Computed values

According to DFT (LDA), Ge1 S1 Sn1 Te1 in No. 160 (sheared by +1.12% between the [1-100] and [0001] axes) has a computed direct gap E_g,dir of 0.338 eV.